Calculated properties

According to LDA, CoPd2IrGe8 [C2] (remark: doubtful: it includes the strain energy of another functional's geometry) has an E_f of -0.23 eV per atom.

According to AM05, orthorhombic CuBa [Pnma] (remark: doubtful: it includes the strain energy of another functional's geometry) has an E_f of 0.05 eV per atom.

According to HSE06, cubic Pd₅Ba [F4̄3m] (remark: doubtful: it includes the strain energy of another functional's geometry) has an E_f of -0.29 eV per atom.

According to SevenNet-0 (machine-learned potential), rhombohedral YIrF₆ [R3̄] has an E_f of -2.64 eV per atom.

At the PBEsol level, tetragonal Ag₄Ni₂PtCo [I4mm] shows an E_f of 0.28 eV per atom.

According to MS2, cubic AlPtTcTi [F4̄3m] has an E_f of -0.93 eV per atom.

At the r2SCAN level, tetragonal Rh₅IrCe₂B₂ [I4/mmm] (remark: doubtful: it includes the strain energy of another functional's geometry) shows an E_f of -0.76 eV per atom.

According to rev-vdW-DF2, rhombohedral NbTi₂Hf₂N₅ [R3̄m] (remark: doubtful: it includes the strain energy of another functional's geometry) has an E_f of -1.89 eV per atom.

According to SevenNet-0+D3(BJ) (machine-learned potential), orthorhombic HgLi₂SiS₂Se₂ [Fmm2] has an E_f of -0.83 eV per atom.

According to MACE-MPA-0 (machine-learned potential), orthorhombic ordered PtSi₀.₅Sn₀.₅ [Fdd2] (remark: doubtful: it relaxed to a cell whose proportions differ from the given one's by over 8%) has an E_f of -0.60 eV per atom.

According to PET-OMAD-S (machine-learned potential), orthorhombic Rh₅Hf [Cmmm] has an E_f of -0.45 eV per atom.

According to PBEsol, monoclinic PdLa₄O₇ [C2/m] has an E_f of -3.05 eV per atom.